DFT (PBE) gives NbTa2O6 (space group P-3m1) (+1.2% biaxial strain in the (0001) plane) a DOS within ~0.2 eV of EF of 0.501 states/eV per atom, a strain energy of 2.969 meV atom⁻¹ and a ⟨σ∥⟩ (tension positive) of 3.852 GPa. HSE06@PBE predicts that Ga2SeS (space group P-6m2) (-2.4% uniaxial strain along [1-100], other dimensions held) has a computed band gap of 1.8 eV. DFT (PBEsol) predicts that In2GaYN4 (space group Pm) (at 6 GPa) has a harmonic average of the effective mass of holes over crystal directions of 1.746 m0. DFT (PBEsol) gives Ru₃W (space group Pm3̄m, cubic) (on the lattice of NbRu3) a bulk modulus of 305 GPa.